A Zn atom (bonded to 4 O; 3.21 Å from the defect) at interstitial H (charge -1; as H on metal; nearest metals Zn at 1.6 Å, Zn at 1.7 Å, Zn at 3.2 Å, Zn at 3.2 Å and Zn at 3.2 Å) in Ga-Zn-O in the amorphous phase (Ga:Zn at. ratio 1:5) was studied in r2SCAN meta-GGA (remark: not checked against measurements; a learned potential made the glass; usually not the lowest form at this charge; without the cell's charged background, about 0.2 eV higher per unit of positive charge; with the core hole its sign may differ), where its Zn 1s binding energy shift in the initial-state approximation, relative to the Zn mean in the pristine film equals -0.54 eV and its change in the atom's initial-state Zn 1s binding energy on introducing the defect equals -0.06 eV.
A Zn atom (bonded to 3 O; to 4 O without the defect; 2.66 Å from the defect) at an O vacancy (charge 0; the missing O was bonded to 2 In, 1 Ga and 1 Zn; nearest metals Ga at 1.7 Å, In at 2.1 Å, In at 2.4 Å, Zn at 2.7 Å and Zn at 2.9 Å) in amorphous In-Ga-Zn oxide (In:Ga:Zn = 2:1:3) was studied in r2SCAN meta-GGA (remark: not checked against measurements; a learned potential made the glass; it may ionize in a larger cell; with the core hole its sign may differ), where its Zn 1s binding energy shift in the initial-state approximation, relative to the Zn mean in the pristine film equals 0.98 eV and its change in the atom's initial-state Zn 1s binding energy on introducing the defect equals 0.57 eV.
A Zn atom (bonded to 4 O; 3.96 Å from the defect) at interstitial H (charge +1; as a hydroxyl; nearest metals Zn at 2.4 Å, Zn at 2.6 Å, Zn at 2.6 Å, In at 2.7 Å and Zn at 2.8 Å) in In-Zn-O in the amorphous phase (In:Zn at. ratio 1:2) was studied in r2SCAN meta-GGA (remark: not checked against measurements; a learned potential made the glass; without the cell's charged background, about 0.2 eV higher per unit of positive charge; with the core hole its sign may differ), where its Zn 1s binding energy shift in the initial-state approximation, relative to the Zn mean in the pristine film equals 0.10 eV and its change in the atom's initial-state Zn 1s binding energy on introducing the defect equals 0.06 eV.
A Zn atom (bonded to 3 O and 1 H; to 4 O without the defect; 1.72 Å from the defect) at interstitial H (charge -1; as H on metal; nearest metals Zn at 1.7 Å, Zn at 1.7 Å, Zn at 2.7 Å, In at 2.9 Å and Zn at 3.0 Å) in amorphous phase of In-Ga-Zn-O with 1:1:2 cation stoichiometry was studied in r2SCAN meta-GGA (remark: not checked against measurements; a learned potential made the glass; usually not the lowest form at this charge; without the cell's charged background, about 0.2 eV higher per unit of positive charge; with the core hole its sign may differ), where its Zn 1s binding energy shift in the initial-state approximation, relative to the Zn mean in the pristine film equals -0.25 eV and its change in the atom's initial-state Zn 1s binding energy on introducing the defect equals -0.03 eV.
A Zn atom (bonded to 5 O; 3.76 Å from the defect) at an O vacancy holding one H (charge -1; as H on metal; the missing O was bonded to 1 In, 2 Ga and 1 Zn; nearest metals Zn at 1.6 Å, In at 2.0 Å, Ga at 2.3 Å, In at 3.2 Å and Ga at 3.4 Å) in low-density a-InGaZnO4 (ρ = 5.24 g/cm³) was studied in r2SCAN meta-GGA (remark: not checked against measurements; a learned potential made the glass; it may ionize in a larger cell; metals trap two of the electrons, and in HSE06 such forms are almost never as stable as charge +1; without the cell's charged background, about 0.2 eV higher per unit of positive charge; with the core hole its sign may differ), where its Zn 1s binding energy shift in the initial-state approximation, relative to the Zn mean in the pristine film equals -0.56 eV and its change in the atom's initial-state Zn 1s binding energy on introducing the defect equals -0.11 eV.
A Zn atom (bonded to 4 O; 3.31 Å from the defect) at interstitial H (charge -1; as H on metal; nearest metals Zn at 1.7 Å, Zn at 1.7 Å, Zn at 2.9 Å, Ga at 3.0 Å and Zn at 3.3 Å) in amorphous phase of In-Ga-Zn-O with 1:3:6 cation stoichiometry was studied in r2SCAN meta-GGA (remark: not checked against measurements; a learned potential made the glass; usually not the lowest form at this charge; includes a lasting rearrangement of the glass; without the cell's charged background, about 0.2 eV higher per unit of positive charge; with the core hole its sign may differ), where its Zn 1s binding energy shift in the initial-state approximation, relative to the Zn mean in the pristine film equals 0.00 eV and its change in the atom's initial-state Zn 1s binding energy on introducing the defect equals 0.02 eV.
A Zn atom (bonded to 4 O; 3.40 Å from the defect) at an O vacancy holding one H (charge +1; as H on metal; the missing O was bonded to 2 In and 2 Zn; nearest metals Zn at 1.8 Å, Zn at 1.9 Å, In at 2.0 Å, In at 2.6 Å and In at 3.7 Å) in amorphous phase of In-Ga-Zn-O with 4:2:3 cation stoichiometry was studied in r2SCAN meta-GGA (remark: not checked against measurements; a learned potential made the glass; without the cell's charged background, about 0.2 eV higher per unit of positive charge; with the core hole its sign may differ), where its Zn 1s binding energy shift in the initial-state approximation, relative to the Zn mean in the pristine film equals -0.08 eV and its change in the atom's initial-state Zn 1s binding energy on introducing the defect equals 0.08 eV.
Within r2SCAN meta-GGA, a Zn atom (bonded to 4 O; 3.75 Å from the defect) at an O vacancy (charge +2; the missing O was bonded to 1 In and 3 Zn; nearest metals In at 1.6 Å, Zn at 2.5 Å, Zn at 2.5 Å, Zn at 2.7 Å and Ga at 3.0 Å) in amorphous phase of In-Ga-Zn-O with 1:1:4 cation stoichiometry (remark: not checked against measurements; a learned potential made the glass; without the cell's charged background, about 0.2 eV higher per unit of positive charge; with the core hole its sign may differ) is found to have a Zn 1s binding energy shift in the initial-state approximation, relative to the Zn mean in the pristine film of -0.34 eV and a change in the atom's initial-state Zn 1s binding energy on introducing the defect of 0.18 eV.
A Zn atom (bonded to 4 O; 3.13 Å from the defect) at an O vacancy (charge +2; the missing O was bonded to 3 In and 1 Zn; nearest metals In at 2.4 Å, In at 2.5 Å, Zn at 2.7 Å, In at 2.9 Å and Zn at 3.1 Å) in amorphous phase of In-Ga-Zn-O with 5:1:6 cation stoichiometry was studied in r2SCAN meta-GGA (remark: not checked against measurements; a learned potential made the glass; without the cell's charged background, about 0.2 eV higher per unit of positive charge; with the core hole its sign may differ), where its Zn 1s binding energy shift in the initial-state approximation, relative to the Zn mean in the pristine film equals -0.24 eV and its change in the atom's initial-state Zn 1s binding energy on introducing the defect equals 0.01 eV.
Within r2SCAN meta-GGA, a Zn atom (with a share of the trapped electrons; neighbours O at 1.98, 2.06 and 2.15 Å; nearest metal Zn at 2.44 Å; 1.75 Å from the defect) at an O vacancy holding one H (charge -1; as H on metal; the missing O was bonded to 4 Zn; nearest metals Zn at 1.3 Å, Zn at 1.7 Å, Zn at 1.7 Å, Zn at 2.8 Å and In at 3.3 Å) in amorphous In-Zn oxide (In:Zn = 1:3) (remark: not checked against measurements; a learned potential made the glass; it may ionize in a larger cell; metals trap two of the electrons, and in HSE06 such forms are almost never as stable as charge +1; includes a lasting rearrangement of the glass; without the cell's charged background, about 0.2 eV higher per unit of positive charge; with the core hole its sign may differ) is found to have a Zn 1s binding energy shift in the initial-state approximation, relative to the Zn mean in the pristine film of 0.51 eV and a change in the atom's initial-state Zn 1s binding energy on introducing the defect of 0.42 eV.
A Zn atom (bonded to 5 O; 2.34 Å from the defect) at interstitial H (charge -1; as a hydroxyl; nearest metals Zn at 2.3 Å, Zn at 2.3 Å, Zn at 2.6 Å, Zn at 2.7 Å and Zn at 2.9 Å) in amorphous In-Zn oxide (In:Zn = 1:5) was studied in r2SCAN meta-GGA (remark: not checked against measurements; a learned potential made the glass; it may ionize in a larger cell; metals trap two of the electrons, and in HSE06 such forms are almost never as stable as charge +1; without the cell's charged background, about 0.2 eV higher per unit of positive charge; with the core hole its sign may differ), where its Zn 1s binding energy shift in the initial-state approximation, relative to the Zn mean in the pristine film equals -0.39 eV and its change in the atom's initial-state Zn 1s binding energy on introducing the defect equals -0.17 eV.
Within r2SCAN meta-GGA, a Zn atom (bonded to 5 O; to 4 O without the defect; 2.63 Å from the defect) at interstitial H (charge -1; as a hydroxyl; nearest metals Zn at 2.5 Å, Zn at 2.6 Å, Zn at 2.6 Å, In at 2.9 Å and In at 2.9 Å) in amorphous phase of In-Ga-Zn-O with 5:1:3 cation stoichiometry (remark: not checked against measurements; a learned potential made the glass; metals trap two of the electrons, and in HSE06 such forms are almost never as stable as charge +1; includes a lasting rearrangement of the glass; without the cell's charged background, about 0.2 eV higher per unit of positive charge; with the core hole its sign may differ) is found to have a Zn 1s binding energy shift in the initial-state approximation, relative to the Zn mean in the pristine film of -0.16 eV and a change in the atom's initial-state Zn 1s binding energy on introducing the defect of -0.03 eV.